First-principles data

With mBEEF, we obtain for CsAlTe$_2$ [C2/c] a formation energy of -1.03 eV/atom.

Calculations on Sc2Ru4ZnGa [P4/mmm] with MACE-MPA-0 (machine-learned potential) yield a formation energy of -0.29 eV/atom.

With r²SCAN, we obtain for LiIr$_2$Ge$_2$ [I4/mmm] a formation energy of -0.39 eV/atom.

With r2SCAN+rVV10, we obtain for Al$_3$NO$_3$ [R$\bar{3}$m] a formation energy of -2.83 eV/atom.